Computed values

We ran r²SCAN on interstitial Be in Hf7SiO16 (space group P1) and found that its relaxation volume of one Be interstitial is 0.7 Å3 and its change in total cell magnetisation on addition of one beryllium atom is 0.00 μB.